crystal  case  method  remark  result
thermal Mo ALD on Mo(110) with MoF5 as precursor and AlH3(N(CH3)3) as co-reactant  doses: 10 Pa for 2 s then 100 Pa for 10 s, with 5 s purges  a mean-field microkinetic model on r2SCAN+rVV10//rev-vdW-DF2 (worse than guessing on published processes)  this model missed its lab check; some by-products' volatility is assumed; saturation is unsure, as dense layers rebuild the surface; no growth of Mo, with solid AlF3 favoured; that may be false, as this functional puts deposition too far uphill; the co-reactant alone keeps depositing its own metal; not yet steady; a gap in growth may be false, as a full layer can jam in the model  net number of Mo atoms deposited per unit area per cycle at 400 °C 0.00 atoms/nm²
Mo3Si-on-Mo3Si(110) thermal ALD (Si-terminated starting surface, MoCl5 pulse then Si2H6 pulse)  doses: 10 Pa for 2 s then 100 Pa for 10 s, with 5 s purges  a mean-field microkinetic model on RPBE//rev-vdW-DF2 (worse than guessing on published processes)  this model missed its lab check; some by-products' volatility is assumed; no growth of Mo3Si; that may be false, as this functional puts deposition too far uphill  net number of Mo atoms deposited per unit area per cycle at 100 °C 0.056 atoms/nm²; net number of Si atoms deposited per unit area per cycle at 100 °C 0.11 atoms/nm²
MoSi2 thermal ALD with alternating MoI4 and SiH3N(CH3)2 pulses, MoI4 first, on Si-terminated tetragonal MoSi2(112)  doses: 10 Pa for 2 s then 100 Pa for 10 s, with 5 s purges  a mean-field microkinetic model on r2SCAN+rVV10//rev-vdW-DF2 (worse than guessing on published processes)  this model missed its lab check; growth from the precursor alone may be false; some by-products' volatility is assumed; saturation is unsure, as dense layers rebuild the surface; no growth of MoSi2; that may be false, as this functional puts deposition too far uphill; not yet steady  net number of Mo atoms deposited per unit area per cycle at 200 °C 0.11 atoms/nm²; net number of Si atoms deposited per unit area per cycle at 200 °C 0.19 atoms/nm²